Calculated properties

Q: What does DFT-HSE06 give for boron at an interstitial site (B_i) in zircon-type ZrSiO4 (at the global minimum of its migration energy profile) (remark: not checked against measurements)?
A: The algebraically smallest eigenvalue of Pij, the elastic dipole tensor, in the +3 charge state with EF at the valence-band edge (positive if the crystal expands) is 2.6 eV, the P2 (principal elastic dipole components ordered P1 ≤ P2 ≤ P3, positive = expansive), q = +3, EF = E_VBM is 7.9 eV and the highest principal component of the elastic dipole tensor, P_max (charge state +3, Fermi level at the valence band maximum, positive for expansion of the host) is 13.3 eV.

Q: What does DFT-HSE06 give for Ag on Hf's site in monoclinic HfO2 (space group P21/c) (in its lowest form at each charge) (remark: the supercell may bias an open shell's anisotropy; not checked against measurements)?
A: The algebraically smallest eigenvalue of Pij, the elastic dipole tensor, in the -2 charge state with EF at the valence-band edge (positive if the crystal expands) is 3.6 eV, the P2 (principal elastic dipole components ordered P1 ≤ P2 ≤ P3, positive = expansive), q = -2, EF = E_VBM is 10.7 eV and the highest principal component of the elastic dipole tensor, P_max (charge state -2, Fermi level at the valence band maximum, positive for expansion of the host) is 16.7 eV.

Q: What does DFT-HSE06 give for iron at an interstitial site (Fe_i) in wurtzite gallium(III) nitride (lowest-energy configuration for each charge state) (remark: not checked against measurements)?
A: The algebraically smallest eigenvalue of Pij, the elastic dipole tensor, in the +1 charge state with EF at the valence-band edge (positive if the crystal expands) is 10.5 eV, the P2 (principal elastic dipole components ordered P1 ≤ P2 ≤ P3, positive = expansive), q = +1, EF = E_VBM is 16.2 eV and the highest principal component of the elastic dipole tensor, P_max (charge state +1, Fermi level at the valence band maximum, positive for expansion of the host) is 16.2 eV.

Q: What does DD-r2SCAN give for substitutional oxygen on the carbon site next to substitutional boron on the carbon site (OC–BC) in 4H-silicon carbide (space group P63mc) (lowest-energy configuration for each charge state) (remark: not checked against measurements)?
A: The algebraically smallest eigenvalue of Pij, the elastic dipole tensor, in the +1 charge state with EF at the valence-band edge (positive if the crystal expands) is 4.3 eV, the P2 (principal elastic dipole components ordered P1 ≤ P2 ≤ P3, positive = expansive), q = +1, EF = E_VBM is 4.9 eV and the highest principal component of the elastic dipole tensor, P_max (charge state +1, Fermi level at the valence band maximum, positive for expansion of the host) is 7.1 eV.